Simulation summary

## Rh self-diffusion along the Σ11 (113)[1-10] symmetric tilt grain boundary in fcc Rh
RPBE results
remark: the same calculation in r2SCAN missed its lab check
migration barrier of the Rh vacancy (along [1-10]): 0.72 eV
migration barrier of the Rh vacancy (along [33-2]): 1.57 eV
migration barrier of the Rh self-interstitial (along [1-10]): 0.61 eV
migration barrier of the Rh self-interstitial (along [33-2]): 0.85 eV